Simulation summary

Crystal	Space group	Functional	Result
trigonal K4Rb2O3	P-3m1	DFT (r2SCAN)	volume 22.9 A^3/atom
Hg2SnF6	R-3	DFT (r2SCAN)	volume 16.7 A^3/atom
orthorhombic Ga2CoMn7	Pmn21	DFT (r2SCAN)	ΔE_f -0.10 eV per atom
tetragonal Al2BaSe4	I422	HSEsol	ΔE_f -1.49 eV per atom
trigonal KAlMo2O8 (potassium aluminum molybdate)	P-3m1	hybrid DFT (HSE06)	calculated E_g 5.60 eV
orthorhombic ZrHfAs2Br2	Pmm2	r²SCAN+rVV10	ΔE_f -1.21 eV per atom
rhombohedral SnLiN	R3m	hybrid DFT (HSE06)	calculated E_g 1.56 eV
tetragonal PtAgRb2Br6	I4/mmm	HSEsol	ΔE_f -1.00 eV per atom